Simulation summary

Q: What does r²SCAN+rVV10 give for the reaction Si-H* + Zr(NEtMe)4 → Si-NEtMe* + ZrH(NEtMe)3 (ligand's swap with surface hydrogen) on Si(100)-2×1 fully terminated by H–Si–Si–H dimers (1.18 nm² cell)?
A: The outward dipole of the supercell after the reaction and removal of any gaseous by-product, minus that of the pre-reaction surface is 0.22 e Å.

Task: estimate the optB88-vdW//rev-vdW-DF2 result for the reaction AlH3(N(CH3)3)* → AlH3* + N(CH3)3* on Al/Rh-terminated RhAl(110) precovered with 15.8 Rh per nm² (1.01 nm² cell) (remark: the same calculation in rev-vdW-DF2 missed its lab check on clean surfaces' barriers; only an estimate, as no saddle converged; the clean surface's value is doubtful).
Answer: difference in gas-referenced transition-state energy between the covered and clean surfaces (covered − clean) 0.33 eV

Q: What does LAK on r²SCAN geometries give for a Zn atom (with a share of the trapped electrons; neighbours O at 1.88, 2.04 and 2.27 Å; nearest metal In at 2.80 Å; 1.6 Å from the defect) at an O vacancy with one H 2.6 Å away (charge -1; as H on metal; the missing O was bonded to 2 In and 2 Zn; the metals nearest to the vacant site are Zn at 1.6 Å, In at 1.9 Å, In at 2.1 Å, Zn at 2.5 Å and Zn at 3.5 Å) in non-crystalline In–Ga–Zn oxide with [In]:[Ga]:[Zn] = 2:1:1 (remark: such values missed their lab check; a learned potential made the glass; metals trap two of the electrons, and in HSE06 such forms are almost never as stable as charge +1; the sign means little, as η is near 1)?
A: The C_Q(⁶⁷Zn) is 27.0 MHz and the asymmetry parameter η of the electric field gradient tensor is 0.89.

Task: estimate the HISS result for the point defect Ni_{B} in cubic boron arsenide [F-43m] (net spin 3 μB at charge 0 and 2 μB at charge -1) (remark: such barriers missed their lab check, and real ones can be far lower).
Answer: Marcus hole-capture barrier, q = -1 0.28 eV

Task: estimate the r²SCAN molecular dynamics result for one impact of a neutral 5 eV Cl atom on free monolayer of h-BN (incident along the normal, aimed at a point 0.1 Å from the highest B atom, on a line that passes 0.10 Å from B at the top and 1.38 Å from N at the top, slab at 0 K, depths below the host's highest atom, negative above it) (remark: one trajectory, not a mean).
Answer: projectile KE after 1.3 fs 5.24 eV, projectile KE after 13.1 fs 5.24 eV, projectile KE after 24.9 fs 4.91 eV, projectile KE after 39.2 fs 1.45 eV, projectile KE after 41.2 fs 0.79 eV and projectile KE after 81.5 fs 0.58 eV

Task: estimate the PBEsol ΔSCF on r²SCAN geometries result for an O atom (bonded to 4 Hf at 2.11 to 2.37 Å; 3.7 Å from the defect's centre; 4.3 Å into the monoclinic HfO2(001) from the electrode's outer plane) at H on O's site (1.6 Å into the monoclinic HfO2(001) from the electrode's outer plane) in a stack of Ti3AlC(001)/m-HfO2(001)/Ti3AlC(001) stack (remark: atoms' shifts narrowly missed their lab check; one small model of the interface; the stack's own moments are left out).
Answer: O 1s CLS vs. the same atom with the defect absent -0.33 eV, initial-state term of ΔEB(O 1s) relative to the same atom in the defect-free model -0.26 eV and O 1s chemical shift due to final-state effects, relative to the same atom in the defect-free system -0.07 eV

Task: estimate the B3LYP-D4/C-PCM result for the cleavage of the Sn-O bond in SnF3-OSi(OH)3 (a model cluster for Sn silicate) by aqueous HF (3 further explicit waters, etchant at 1 mol/L, a path on which the metal first binds the new group) (remark: this method missed its lab check; the metal has fewer neighbors than in many solids, so may react far more easily than its film; the metal may hold too few waters; ωB97M-V's barriers on metals are below measured ones; forms with a further bridge, which can be much lower, were left out).
Answer: G(top) − G(bottom) at 25 °C for the two points that set the ωB97M-V barrier 61.2 kJ/mol

Task: estimate the LAK on r²SCAN geometries result for an O atom (bonded to 4 In; 2.47 Å from the defect) at an O vacancy holding one H (charge -1; as H on metal; the missing O was bonded to 3 In and 1 Ga; nearest metals In at 1.9 Å, In at 2.0 Å, Ga at 2.1 Å, In at 2.7 Å and Ga at 3.7 Å) in amorphous In-Ga oxide (In:Ga = 3:1) (remark: such values missed their lab check; a learned potential made the glass; it may ionize in a larger cell; metals trap two of the electrons, and in HSE06 such forms are almost never as stable as charge +1).
Answer: ¹⁷O QCC (C_Q) -1.50 MHz

Task: estimate the LAK ΔSCF on r²SCAN geometries result for a Ga atom (neighbours O at 1.81, 1.86, 1.87 and 1.90 Å; nearest metal Ga at 3.09 Å) in amorphous In-Ga-Zn oxide (In:Ga:Zn = 1:3:2) (defect-free, quenched sample 6) (remark: not checked against measurements; a learned potential made the glass).
Answer: ΔBE(Ga 2p) relative to the Ga mean in the defect-free film -0.06 eV

Q: What does r²SCAN-D4/SMD//B3LYP-D4 with no outer waters and a literature proton hydration energy give for the aqueous equilibrium [Ti(NH3)(H2O)5]³⁺ ⇌ [Ti(NH3)(OH)(H2O)4]²⁺ + H⁺ (remark: the same calculation in ωB97M-V/SMD missed its lab check; the method's mean absolute error on like measurements is 4.0 log units)?
A: The pKa value at 25 °C is -7.0.

Q: What does DFT-HSE06 give for Zr_{Y}–O_{i} in bixbyite yttrium oxide (charge 0, spin 1/2, on the Y site with 6 O at a mean 2.28 Å, about C1 symmetry, nucleus: O with 1 Zr at 2.12 Å, 1 O at 2.17 Å and 3 Y at 2.30 to 2.52 Å, part of the defect and with the most spin) (remark: this charge is never the stable one)?
A: The net p-electron spin within the atom's projector augmented-wave sphere is 0.509 electrons.

Q: What does DFT-r2SCAN give for RuSi [Pm-3m] (in shear on (112) along [11-1], other stresses relaxed) (remark: past the first instability in r2SCAN)?
A: The minimum phonon frequency over q-points commensurate with a small supercell at a shear strain of 14% (excluding acoustic modes at Γ, imaginary given as negative) is -2.44 THz and the minimum phonon frequency over q-points commensurate with a small supercell at a shear strain of 21% (excluding acoustic modes at Γ, imaginary given as negative) is -4.03 THz.

Q: What does r²SCAN + one-dimensional multiphonon theory with HSE06 coupling give for Ti on La's site in hexagonal La2O3 [P-3m1] (net spin 1 μB at charge +2 and 0 μB at charge +1) (remark: one charge would lose its carrier to a band; the host also self-traps holes; from an extrapolated curve; such values missed their lab check badly, and real capture can be far faster)?
A: The direct multiphonon-emission cross section for valence-band hole capture at 300 K, q = +1 is 8.1e-21 cm².

Task: estimate the r²SCAN-D4//ωB97X-D3(BJ) result for the gas-phase dissociative ionization e⁻ + Si(NMe2)2(OMe) → Si(NMe2)(OMe) + NMe2⁺ (rearranged) + 2 e⁻ (remark: not checked against measurements).
Answer: reaction threshold energy from thermochemistry at 0 K 7.90 eV

Q: What does r²SCAN+rVV10 give for diffusion of the interstitial O along the coincidence interface of Al3Sc(111) with two sheets of graphene (matched at 3:16 surface cells, rotated by 30°, graphene strained by 1.8% and 1.8%) (remark: the same calculation in r2SCAN missed its lab check; an idealized interface)?
A: The E_seg relative to the same defect in bulk Al3Sc (negative = bound) is -1.63 eV.

Task: estimate the r²SCAN on r²SCAN+rVV10 geometries result for a C atom (bonded to 3 H and Al; C-Al 1.97 Å) of intact adsorbed AlMe2Cl on AlN (10-10) face with all top aluminum sites singly occupied by NH2 and all top nitrogen sites singly occupied by hydrogen (coverage 1.08 per nm²).
Answer: C Bader charge (ground state) -0.65 e, final-state Bader charge of C, including the core-hole charge -1.36 e and core-hole-induced increase in the adsorbate's Bader electron count (overestimates CT) 0.10

Q: What does collision-limit rate theory on ωB97M-V//ωB97X-D3(BJ) give for the exchange reaction ZrH3Cl(g) + SiH4(g) → ZrH4(g) + SiH3Cl(g) (remark: not checked against measurements; no saddle was found, and the real rate may be far lower)?
A: The log10 of an upper limit on the rate constant (cm³ molecule⁻¹ s⁻¹) at 100 °C in the high-pressure limit is -28.4, the log10 of an upper limit on the rate constant (cm³ molecule⁻¹ s⁻¹) at 200 °C in the high-pressure limit is -24.4, the log10 of an upper limit on the rate constant (cm³ molecule⁻¹ s⁻¹) at 300 °C in the high-pressure limit is -21.7 and the log10 of an upper limit on the rate constant (cm³ molecule⁻¹ s⁻¹) at 400 °C in the high-pressure limit is -19.9.

Task: estimate the HSE06 ΔSCF result for an Al atom (bonded to 1 H at 1.69 Å and 3 O at 1.77 to 1.78 Å; bonded to the added H; 0.5 Å into the amorphous Al2O3 from the interface) at an O vacancy with added 2 H (charge +2; 0.6 Å into the amorphous Al2O3 from the interface) in a stack of amorphous Al2O3 on (-201) β-Ga2O3 (remark: atoms' shifts narrowly missed their lab check; one small model of the interface; the glass has partly ordered; atoms move off their sites; the frozen core made Al's shifts 12% off in test molecules).
Answer: ΔEB(Al 2p) referenced to the average line position inside the a-Al2O3 layer without the defect 0.75 eV

Q: What does ωB97M-V/SMD//B3LYP-D4 give for wet HF + H3PO4 etching of the Si–O bond in Si(OH)2–O of the cyclic strained-SiO2 model Si(OH)2O(SiH2O), aqueous (3 further explicit waters, etchant at 1 mol/L, its parts already together, associative path) (remark: this method missed its lab check; the change with temperature is unreliable)?
A: The ΔG‡(80 °C, largest rise from reactants or any earlier minimum) is 33.0 kJ/mol, the decadic logarithm of the Eyring–Polanyi rate per bond in s⁻¹ at 80 °C with the pre-formed etchant complex at 1 mol dm⁻³ is 8.0, the ΔG‡(160 °C, largest rise from reactants or any earlier minimum) is 48.7 kJ/mol and the decadic logarithm of the Eyring–Polanyi rate per bond in s⁻¹ at 160 °C with the pre-formed etchant complex at 1 mol dm⁻³ is 7.1.

Q: What does DFT-r2SCAN give for Zr-site Mg in amorphous Zr41Si11N48 (mean over sites) (remark: not checked against measurements; a learned potential made the glass)?
A: The E_f of the substitutional defect relative to bulk Mg and bulk Zr is 1.43 eV.

Task: estimate the optB88-vdW//rev-vdW-DF2 result for N(CH3)2-precovered (3.7 nm⁻²), Si-terminated Mo3Si(110) with adsorbed SiH3SiHSiH3 (1.35 nm² cell) (remark: the same calculation in rev-vdW-DF2 missed its lab check on clean surfaces; the layer rearranges into a higher form than its reference, and a lower one may exist; an adsorbate has partly split; the search may have missed a lower arrangement of the layer).
Answer: E_form using SiH4 gas and H2 gas as references -1.65 eV and change in adsorption energy relative to the clean surface (positive = weaker binding) 0.18 eV

Q: What does PBEsol ΔSCF on r²SCAN+rVV10 geometries give for an O atom (bonded to C, and to Zr of the surface; one of 2 alike) of intact adsorbed CO2 on hydroxylated (-111) surface of monoclinic ZrO2 with 4.5 bridging OH groups per nm² (coverage 0.75 per nm²) (remark: its lab check passed, but had no case like this; a bond of the surface opens)?
A: The BE(O 1s) relative to E_vac of the surface prior to adsorption (single-line experimental calibration) is 536.59 eV and the O 1s core-level shift with respect to the substrate line is 1.76 eV.

Q: What does PW6B95-D3(BJ)//ωB97X-D3(BJ) give for the gas-phase reaction Hf(MeCp)2(CH3)2 + SiF(OH)(OSiH3)2 → Hf(OSiF(OSiH3)2)(MeCp)2(CH3) + CH4 (second reactant: a molecular model of a silanol beside a fluoride; surface modeled: silica) (remark: not checked against measurements)?
A: The singlet TS enthalpy relative to isolated reactants (T = 298 K) is -9.6 kJ/mol.

Task: estimate the ωB97X-D3(BJ) result for the transition state for the gas-phase silylation reaction Ti(CH3)Cl3 + SiHCl3 → Ti(SiCl3)Cl3 + CH4 (singlet path).
Answer: magnitude of the imaginary wavenumber 1008 1/cm, Ti–H bond length (additional bond between the reactants) 1.76 Å, Mayer bond order of the additional Ti–H bond between the two reactants 0.31 and sum of Hirshfeld charges on the atoms of the first reactant 0.00 e

Q: What does DFT-HSE06 give for nitrogen vacancy near the Si3N4/GaN(1-100) interface (0.5 Å into the GaN from interface 2, at a site bonded to 3 Ga + 1 Si) (remark: one site in one model; one charge is only metastable; this method missed its lab check)?
A: The (-1/-3) charge transition level above the VBM of amorphous Si3N4 is 3.13 eV, the trap level (-1/-3) below EC of a-Si3N4 is 1.31 eV, the Fermi level position above the GaN VBM where the stable charge state changes between -2 and -3 is 4.07 eV, the EC − Et (-2/-3, GaN) is -0.86 eV, the (-2/-3) charge transition level above the VBM of amorphous Si3N4 is 3.06 eV and the trap level (-2/-3) below EC of a-Si3N4 is 1.39 eV.

Task: estimate the r²SCAN ΔSCF on r²SCAN+rVV10 geometries result for a Cl atom (bonded to Cl, and to N and Hf of the surface) of intact adsorbed Cl2 on aminated m-HfO2(001) with 3.8 bridging NH2/nm² and 3.8 bridging OH/nm² (coverage 0.95 per nm²) (remark: not checked against measurements; the surface is metastable, as it has a lower form; at best metastable, as a reacted form is lower; a bond of the surface opens; less sure, as electrons probably drifted into a level that the hole pulls down).
Answer: Cl 2p3/2 BE shift (reference: Cl attached to Cl in Cl2 vapor) -3.60 eV and final-state term of the Cl 2p3/2 CLS (ref. Cl bound to Cl in gas-phase Cl2) -2.37 eV

Task: estimate the HSE06 on r²SCAN geometries result for a Zn atom (bonded to 4 O; 2.91 Å from the defect) at an O vacancy holding two H (charge 0; as two H on metals; the missing O was bonded to 2 In and 2 Zn; nearest metals Zn at 2.1 Å, Zn at 2.1 Å, In at 2.2 Å, In at 2.8 Å and Zn at 3.2 Å) in amorphous oxide of In and Zn in the atomic ratio 1:5 (remark: such values missed their lab check; a learned potential made the glass).
Answer: C_Q(⁶⁷Zn) 15.3 MHz

Task: estimate the RPBE//rev-vdW-DF2 result for Ru(tmm)(CO)3 adsorbed on Al/Ru-terminated RuAl(110) (tmm: trimethylenemethane) (remark: the same calculation in rev-vdW-DF2 missed its lab check; a pose with a barely broken bond is lower; some starts fell apart, so it may be short-lived).
Answer: energy of adsorption (negative = exothermic) -0.92 eV and formation energy (reference phases: Ru(s), CH4(g), H2O(g), H2(g)) 9.88 eV

Task: estimate the HSE06 on r²SCAN geometries result for one Au interstitial in carbon-doped oxide (SiCOH) with one in four bridges being CH2 (charge 0, mean over cells' lowest sites) (remark: not checked against measurements; the glass is a bond-switching model).
Answer: solution energy relative to a free Au atom 0.05 eV

Q: What does DFT-r2SCAN give for an O atom (bonded to 1 In, 1 Ga and 2 Zn; to 1 Ga and 2 Zn without the defect; 2.70 Å from the defect) at an O vacancy holding one H (charge +1; as H on metal; the missing O was bonded to 2 In, 1 Ga and 1 Zn; nearest metals In at 2.0 Å, In at 2.1 Å, Ga at 2.7 Å, Zn at 2.9 Å and Zn at 3.0 Å) in non-crystalline In–Ga–Zn oxide with [In]:[Ga]:[Zn] = 3:2:1 (remark: not checked against measurements; a learned potential made the glass; without the cell's charged background, about 0.2 eV higher per unit of positive charge; with the core hole its sign may differ)?
A: The initial-state O 1s core-level binding energy shift relative to the O average in the defect-free film is -0.01 eV and the O 1s binding energy shift in the initial-state approximation, relative to the same atom without the defect is 0.21 eV.

Q: What does DFT-HSE06 give for the point defect Ca_{Ga} in wurtzite gallium nitride (charge 0, spin 1/2, about Cs symmetry, nucleus: Ga with 4 N at 1.92 to 1.98 Å, 1.98 Å from the atom with the most spin) (remark: the isotropic part lacks core polarization)?
A: The A_iso(⁶⁹Ga) is -83.4 MHz and the Ga-69 dipolar hyperfine constant A_dip (A∥ = A_iso + 2A_dip) is -2.03 MHz.

Q: What does rev-vdW-DF2 give for an ordered monolayer of the carboxylic acid C8H8O2 (R-COOH → RCOO* + H*, R = benzyl, H* on a surface anion) on pristine Cu2O(111) (4.84 molecules per nm², 3 per cell) (remark: this kind of calculation missed its lab check; such tilts were far too large; a non-stoichiometric surface may be more stable; not every molecule is bonded to the surface; protons moved, so the layer isn't quite the equation's product; includes a rearrangement of the surface)?
A: The mean tilt angle θ of the tails relative to the surface normal is 24 deg.